Simulation summary

A surface Mo atom (bonded to 10 Mo, and to C of the adsorbate; level with the adsorbate-free surface's top heavy atom; one of 2 alike) beside the adsorbed product of the step Et* → CH2=CH2* + H* (earlier: Et is adsorbed alone) on adsorbate-free Mo(110) (0.89 nm⁻² coverage) was studied in RPBE ΔSCF on r2SCAN+rVV10 geometries (remark: the product may have lower forms), where its binding energy Eb of the molybdenum 3d5/2 level with respect to the Fermi energy after calibration to one experimental line equals 227.77 eV and its Mo 3d5/2 chemical shift referenced to the substrate's own Mo 3d5/2 line equals -0.13 eV.